DFT results

Formula	Symmetry	Functional	Volume-normalized absorption cross section of a small nanosphere in water (400–700 nm) [μm²/μm³]	Volume-normalized absorption cross section of a small nanosphere in water (700–1350 nm) [μm²/μm³]
Au2BiSb	R-3m, rhombohedral	r2SCAN+rVV10	6.7	2.0